BaMgH4 [Cmcm], (110) surface, 7.9 Å film; PBEsol+D3(BJ); E_vac − E_CBM: 1.19 eV
LiAg₃Cl₄(100) slab [#121], 11.6-Å-thick slab; WC; E_vac − E_CBM: 5.09 eV
HgP2 [P43212], (001) surface, 14.7 Å film; DFT-HSE06; E_vac − E_CBM: 3.16 eV
PbI₂ (lead(II) iodide) [#156], 2D sheet, 1-layer slab; MGGAC; E_vac − E_CBM: 3.46 eV
Mg₂Cd₃Se₃Te₂(112̄0) slab [#160], 8.8-Å-thick slab; HISS; E_vac − E_CBM: 3.65 eV
Ta₂Cr₂O₁₁ [#166], 2D sheet, 1-layer slab; r²SCAN+rVV10; E_vac − E_CBM: 6.45 eV
Cs₄KH₅(112̄0) slab [#166], 4.3-Å-thick slab; DFT-PBEsol; E_vac − E_CBM: 0.80 eV
WMoS₂Se₂ [#26], 2D sheet, N = 2 layers; r²SCAN+rVV10; E_vac − E_CBM: 4.05 eV
VSe₂ (vanadium diselenide) [#64], 2D sheet, 1-layer slab; HSE06+D3(BJ); E_vac − E_CBM: 5.38 eV
Ra₂TlTaO₆(110) slab [#225], 12.0-Å-thick slab; DFT-PBEsol; E_vac − E_CBM: 5.09 eV
CdZn3O4 [I-42m], (100) surface, 9.4 Å film; HSEsol; E_vac − E_CBM: 6.05 eV
Ba₂MgF₆, film with its surfaces parallel to the (100) planes, about 8 Å thick, orientation given in the ordered crystal's axes, with hydrogen in place of the outermost fluorine; HISS; E_vac − E_CBM: 1.13 eV